Task: estimate the r2SCAN result for Ru_{Zn} in ordered Mg₀.₁₂₅Zn₀.₈₇₅Se (F4̄3m) (ordered alloy, Wyckoff position 4b, coordinated by 4 Se at an average distance of 2.47 Å).
Answer: QTAIM charge of the Ru atom with the defect in the +2 charge state 0.59 e, QTAIM charge of the Ru atom with the defect in the +1 charge state 0.57 e and QTAIM charge of the Ru atom with the defect in the -1 charge state 0.37 e